DFT results

antifluorite Be2Si
functional: RPBE+D3
mean atomic volume: 12.1 Å3/atom